Simulation summary

Ni<sub>4</sub>Si<sub>2</sub>Zr<sub>3</sub> [P-62m, hexagonal], (10-10) surface plane, 5.4 Å film / PBEsol / average DOS within approximately ±0.2 eV of the Fermi level: 1.034 states/eV per atom
B<sub>2</sub>CrV [Amm2, orthorhombic], vanadium-site Mo (Mo<sub>V</sub>), 1 in 7 / HSE06 / ΔE<sub>sub</sub>: 1.24 eV
PtS<sub>2</sub>SnTe<sub>2</sub> [P3m1, trigonal] / r2SCAN+rVV10 (remark: doubtful: it includes the strain energy of another functional's geometry) / ΔE<sub>f</sub>: -0.47 eV per atom
K<sub>2</sub>PbSSe [P2<sub>1</sub>/m, monoclinic], (010) surface plane, 4.3 Å film / PBEsol / computed band gap: 2.38 eV